Simulation summary

r2SCAN predicts that AlRhO3 (space group C2/m) has a shear modulus G of 79 GPa and a Young's modulus E of 210 GPa. r2SCAN predicts that rhombohedral AuInO2 (space group R-3m) has a shear modulus G of 36 GPa and a Young's modulus E of 99 GPa. r2SCAN+rVV10 predicts that monoclinic Zn4Sb7AsO16 (space group Pm) has a shear modulus G of 19 GPa and a Young's modulus E of 52 GPa. r2SCAN predicts that PbNd3MgSb3O14 (space group R-3m) has a shear modulus G of 87 GPa and a Young's modulus E of 221 GPa. r2SCAN+rVV10 gives trigonal SrBi2O6 (space group P-31m) a shear modulus G of 39 GPa and a Young's modulus E of 101 GPa. r2SCAN predicts that BaSrF4 (space group I41/amd) has a shear modulus G of 29 GPa and a Young's modulus E of 77 GPa. PBEsol predicts that VBO4 (space group I-4) has a shear modulus G of 20 GPa and a Young's modulus E of 43 GPa. r2SCAN predicts that hexagonal Nb2CN (space group P6_3/mmc) has a shear modulus G of 176 GPa and a Young's modulus E of 443 GPa. r2SCAN+rVV10 gives monoclinic PtSi2As2 (space group P2_1/c) a shear modulus G of 69 GPa and a Young's modulus E of 175 GPa. r2SCAN+rVV10 predicts that tetragonal Nb6Bi2O (space group P-4m2) has a shear modulus G of 59 GPa and a Young's modulus E of 158 GPa. r2SCAN+rVV10 gives cubic Pb3Sn (space group Pm-3m) a shear modulus G of 13 GPa and a Young's modulus E of 35 GPa. r2SCAN predicts that Mn4Al3Si5 (space group P4mm) has a shear modulus G of 138 GPa and a Young's modulus E of 331 GPa.